transition-state theory on r2SCAN+rVV10 predicts that Hf(NO3)4 adsorbed on a full inhibitor layer of (dimethylamino)trimethylsilane (bound by SiMe3(NMe2) + H* → SiC3H9* + C2H7N; 2.5 per nm²), less one molecule per cell, on a-HfO$_{2}$ with a surface OH coverage of 6.7 per nm² (10 Pa gas pressure, 1.19 nm² cell) (remark: not checked against measurements; one patch of a glass that a learned potential made; with estimated vibrations) has a log10 θ$_{mol}$,eq (fractional, non-reactive) at 250 °C of 0.0.